Simulation summary

Task: estimate the HSE result for CsIBr2 (space group R-3m).
Answer: CBM effective mass 0.78 mₑ

Q: What does TASK give for CuSiBiS (space group R3m)?
A: The CBM effective mass is 0.21 mₑ.

Q: What does r²SCAN+D3(BJ)-ATM give for NaAgLi2ZrO4 (space group Cm)?
A: The CBM effective mass is 0.61 mₑ.

Task: estimate the revTPSS result for CaMgTi2O6 (space group R3).
Answer: CBM effective mass 3.56 mₑ

Q: What does GGA-PBEsol give for Cd4HgS4Te (space group Imm2) (remark: doubtful: the gap is so narrow that the bands may be inverted)?
A: The CBM effective mass is 0.05 mₑ.

Q: What does GGA-PBEsol give for RbKCa2Sb2 (space group P4mm)?
A: The CBM effective mass is 0.64 mₑ.

Task: estimate the TM result for Rb2K2BeAsP (space group R3m).
Answer: CBM effective mass 0.29 mₑ

Task: estimate the r²SCAN result for Cs5AuO2Te (space group P4/mmm) (remark: doubtful).
Answer: CBM effective mass 1.04 mₑ

Q: What does MVS give for LuNbO4 (space group P21/c) (remark: doubtful)?
A: The CBM effective mass is 0.72 mₑ.

Task: estimate the rVV10 result for Cu2TeCl6 (space group R-3).
Answer: CBM effective mass 0.74 mₑ

Task: estimate the r²SCAN result for InAl4Sb5 (space group R3m) (remark: doubtful).
Answer: CBM effective mass 0.27 mₑ

Q: What does GGA-PBEsol give for Li2ZnThTe4 (space group P2/m)?
A: The CBM effective mass is 0.39 mₑ.

Q: What does TASK give for Ca2HgSSe2 (space group Cmc21) (remark: doubtful)?
A: The CBM effective mass is 1.50 mₑ.

Task: estimate the GGA-PBEsol result for MgBeSi2As4 (space group I-4).
Answer: CBM effective mass 0.44 mₑ

Q: What does WC+SOC give for BaCaPI (space group R3m)?
A: The CBM effective mass is 0.48 mₑ.

Q: What does MGGAC give for ScBiS2 (space group P1)?
A: The CBM effective mass is 0.49 mₑ.

Task: estimate the HSE result for MoW3O12 (space group P1) (remark: doubtful).
Answer: CBM effective mass 0.62 mₑ

Q: What does PBEsol+SOC give for K2H2S (space group C2/c)?
A: The CBM effective mass is 0.72 mₑ.

Q: What does r²SCAN+D3(BJ)-ATM give for ScVO4 (space group P2/c)?
A: The CBM effective mass is 3.31 mₑ.

Task: estimate the r²SCAN+D3(BJ) result for InGaSSe (space group P63mc).
Answer: CBM effective mass 0.17 mₑ

Q: What does GGA-PBEsol give for Cd2Hg2ZnS5 (space group Cm)?
A: The CBM effective mass is 0.06 mₑ.

Q: What does HSE give for KLi2F3 (space group I4/mmm)?
A: The CBM effective mass is 0.61 mₑ.

Q: What does PBEsol+D3(BJ) give for ZnSiPAs (space group Cc)?
A: The CBM effective mass is 0.34 mₑ.

Q: What does vdW-DF3-opt2 give for Cs2Y2MgZnSe6 (space group Amm2)?
A: The CBM effective mass is 0.57 mₑ.

Q: What does BEEF-vdW give for Mg3In2O6 (space group R3m)?
A: The CBM effective mass is 0.30 mₑ.

Task: estimate the MS1 result for Cs3Ga3Sb2AsH3 (space group R3).
Answer: CBM effective mass 0.07 mₑ

Q: What does r²SCAN give for K4CdAs2 (space group R-3m) (at 4 GPa)?
A: The CBM effective mass is 0.27 mₑ.

Q: What does HLE17 give for Ag2CdGeS2Se2 (space group Fmm2)?
A: The CBM effective mass is 0.17 mₑ.

Task: estimate the r²SCAN result for HgMn3S2Te2 (space group Cm).
Answer: CBM effective mass 0.25 mₑ

Task: estimate the r²SCAN result for BaAlSnH (space group P3m1).
Answer: CBM effective mass 0.35 mₑ

Task: estimate the r²SCAN result for CsLi2TeBr (space group I4mm).
Answer: CBM effective mass 0.39 mₑ

Q: What does LDA give for CsKH2Br4 (space group I422)?
A: The CBM effective mass is 0.33 mₑ.